TS(TaBr<sub>5</sub> + Si<sub>2</sub>Cl<sub>6</sub> → Ta(SiCl<sub>3</sub>)Br<sub>4</sub> + SiBrCl<sub>3</sub>, gas-phase silylation), singlet PES
functional: ωB97X-D3(BJ)
interatomic distance R(Ta-Br) of the cleaving bond: 2.80 Å
Mayer bond index of the breaking Ta···Br bond: 0.44
interatomic distance of the Si–Si bond undergoing cleavage: 2.73 Å
Mayer BO (Si-Si, breaking): 0.49
length of the developing tantalum–silicon bond: 3.28 Å
Mayer bond order of the developing tantalum–silicon bond: 0.21